Within r2SCAN with HSE06 band edges, a W-for-Nb substitution in rhombohedral Nb4SnBa6O18 [No. 166] (Wyckoff position 6c at (0, 0, 0.45), growth conditions giving the defect its lowest formation energy) (remark: further charges may be stable) is found to have a formation energy in the +1 charge state with the Fermi level at the valence band maximum of -3.27 eV and a formation energy in the 0 charge state with the Fermi level at the valence band maximum of 0.76 eV.